At the r2SCAN level, MgCu₂SnS₄ (space group P4̄2m) shows an onset of strong absorption (10 per μm) of 1.597 eV, a reflectance at 589 nm of 22.22 %, a refractive index at 589 nm of 2.612, an extinction coefficient at 589 nm of 0.620, a refractive index at 193 nm of 2.355 and an extinction coefficient at 193 nm of 1.259.
At the r2SCAN level, Pd4AgAuSn2 (space group P4/nmm) (2 + 2 superlattice) shows a volume of 16.8 Å³ per atom.
At the BLYP level, Al6BiSbTe4 (space group P4/nmm) (2 + 2 superlattice) shows a calculated band gap of 0.00 eV.
At the HSE06 level, La₂FeRuAl₆ (space group P4/mmm) (superlattice with 2/2 periodicity) (remark: doubtful: it includes the strain energy of another functional's geometry) shows a formation energy of -0.45 eV per atom.
According to r2SCAN, Zn2SSe (space group I-42d) has a calculated band gap of 2.25 eV.
According to r2SCAN, SrAuSi (space group P-6m2) has a volume of 24.6 Å³ per atom.
At the mBEEF level, TaCoNiSi₃ (space group R3m) shows a density of states within about 0.4 eV of the Fermi level of 0.222 states/eV per atom.
According to PBEsol, HfZrNi₂Au₂Al₂ (space group P3m1) (superlattice with 3/3 periodicity) has a calculated band gap of 0.00 eV.